Calculated properties

DLPNO-CCSD(T)/CBS//B3LYP-D4 plus ωB97M-V/SMD solvation gives the aqueous-phase reaction between HF and GeHF(SiH3)2 forming GeHF2(SiH3) and SiH4 (purely implicit solvation in pure water, undissociated molecules at 1 M) (remark: checked against only a few measurements; the continuum hydrates HF too weakly) a reaction Gibbs energy Δ_rG at 25 °C of -48.7 kJ mol⁻¹. ωB97M-V/C-PCM//B3LYP-D4 predicts that the aqueous-phase reaction between CH3C(O)OOH and SiH(SiH3)3 forming CH3COOH and SiH(SiH3)2(OSiH3) (purely implicit solvation in pure water, undissociated molecules at 1 M) (remark: checked against only a few measurements) has a reaction Gibbs energy Δ_rG at 25 °C of -481.4 kJ mol⁻¹. LC-ωPBE-D3(BJ)/SMD//B3LYP-D4 gives the aqueous-phase reaction between H2O and Si(OH)3(SnH3) forming Si(OH)4 and SnH4 (purely implicit solvation in pure water, undissociated molecules at 1 M) (remark: checked against only a few measurements) a reaction Gibbs energy Δ_rG at 25 °C of -100.3 kJ mol⁻¹. PBE0-D3(BJ)/SMD//B3LYP-D4 predicts that the aqueous reaction Si(OCH3)3(CH=CH2) + H2O → Si(OH)(OCH3)2(CH=CH2) + CH3OH (undissociated molecules at 1 mol/L in pure water, no explicit solvent) (remark: checked against only a few measurements) has a reaction Gibbs energy Δ_rG at 25 °C of -9.4 kJ mol⁻¹. r2SCAN-D4/SMD//B3LYP-D4 gives the aqueous reaction HF + H14Si9 (SMILES [SiH2]1[SiH]2[SiH2][SiH]3[SiH2][SiH]1[SiH2][SiH]3[SiH2]2) → H15FSi9 (SMILES F[SiH]1[SiH2][SiH]2[SiH2][SiH]([SiH3])[SiH2][SiH]1[SiH2]2) (undissociated molecules at 1 mol/L in pure water, no explicit solvent) (remark: checked against only a few measurements; the continuum hydrates HF too weakly) a reaction Gibbs energy Δ_rG at 25 °C of -63.9 kJ mol⁻¹. ωB97M-V/SMD//B3LYP-D4 gives the aqueous-phase reaction between CH3C(O)OOH and Si(OH)(GeH3)3 forming CH3COOH and Si(OH)(GeH3)2(OGeH3) (purely implicit solvation in pure water, undissociated molecules at 1 M) (remark: checked against only a few measurements) a reaction Gibbs energy Δ_rG at 25 °C of -449.5 kJ mol⁻¹ and a ΔE_rxn (electronic) of -455.2 kJ mol⁻¹. DLPNO-CCSD(T)/CBS//B3LYP-D4 plus ωB97M-V/SMD solvation gives the aqueous process yielding Si(OH)2(CH2CH3)(OP(O)(OH)2) + SiH3(OH) from Si(OH)2(OSiH3)(CH2CH3) + H3PO4 (purely implicit solvation in pure water, undissociated molecules at 1 M) (remark: checked against only a few measurements) a reaction Gibbs energy Δ_rG at 25 °C of 7.6 kJ mol⁻¹. PBE0-D3(BJ)/SMD//B3LYP-D4 gives the aqueous process yielding P(O)(OH)2(OInCl2(H2O)) + SbH3 from H3PO4 + InCl2(SbH2)(H2O) (purely implicit solvation in pure water, undissociated molecules at 1 M) (remark: checked against only a few measurements) a reaction Gibbs energy Δ_rG at 25 °C of 36.9 kJ mol⁻¹. r2SCAN-D4/SMD//B3LYP-D4 gives the aqueous reaction CH3C(O)OOH + [SiH2(OH)(BH3)]⁻ → CH3COOH + [SiH2(OH)(OBH3)]⁻ (undissociated molecules at 1 mol/L in pure water, no explicit solvent) (remark: checked against only a few measurements) a reaction Gibbs energy Δ_rG at 25 °C of -462.4 kJ mol⁻¹. ωB97M-V/SMD//B3LYP-D4 gives the aqueous reaction CH3C(O)OOH + SiHF(GeH3)2 → CH3COOH + SiHF(GeH3)(OGeH3) (undissociated molecules at 1 mol/L in pure water, no explicit solvent) (remark: checked against only a few measurements) a reaction Gibbs energy Δ_rG at 25 °C of -460.3 kJ mol⁻¹ and a ΔE_rxn (electronic) of -467.4 kJ mol⁻¹. r2SCAN-D4/SMD//B3LYP-D4 predicts that the aqueous-phase reaction between H2O and GeHF2(SiH3) forming H2 and GeF2(OH)(SiH3) (purely implicit solvation in pure water, undissociated molecules at 1 M) (remark: checked against only a few measurements) has a reaction Gibbs energy Δ_rG at 25 °C of -31.9 kJ mol⁻¹. ωB97M-V/C-PCM//B3LYP-D4 gives the aqueous reaction between Si(OH)2(CH3)(OSi(OH)3) and H2O yielding Si(OH)3(CH3) plus Si(OH)4 (purely implicit solvation in pure water, undissociated molecules at 1 M) (remark: checked against only a few measurements) a reaction Gibbs energy Δ_rG at 25 °C of 6.7 kJ mol⁻¹. ωB97M-V/SMD//B3LYP-D4 gives the aqueous-phase reaction between H2O and SiCl(OSiH3)3 forming HCl and Si(OH)(OSiH3)3 (purely implicit solvation in pure water, undissociated molecules at 1 M) (remark: checked against only a few measurements) a reaction Gibbs energy Δ_rG at 25 °C of -9.4 kJ mol⁻¹ and a ΔE_rxn (electronic) of 0.1 kJ mol⁻¹. ωB97M-V/SMD//B3LYP-D4 gives the aqueous reaction H2O + Si(OH)(SiH3)2(SnH3) → Si(OH)2(SiH3)(SnH3) + SiH4 (undissociated molecules at 1 mol/L in pure water, no explicit solvent) (remark: checked against only a few measurements) a reaction Gibbs energy Δ_rG at 25 °C of -98.1 kJ mol⁻¹ and a ΔE_rxn (electronic) of -82.3 kJ mol⁻¹. r2SCAN-D4/SMD//B3LYP-D4 gives the aqueous-phase reaction between NH2OH and Si(OH)2(SiH3)2 forming Si(OH)2(ONH2)(SiH3) and SiH4 (purely implicit solvation in pure water, undissociated molecules at 1 M) (remark: checked against only a few measurements) a reaction Gibbs energy Δ_rG at 25 °C of -110.1 kJ mol⁻¹. DLPNO-CCSD(T)/CBS//B3LYP-D4 plus ωB97M-V/SMD solvation predicts that the aqueous reaction H2O + [B(OH)3(OSiH3)]⁻ → [B(OH)4]⁻ + SiH3(OH) (purely implicit solvation in pure water, undissociated molecules at 1 M) (remark: checked against only a few measurements) has a reaction Gibbs energy Δ_rG at 25 °C of 7.4 kJ mol⁻¹.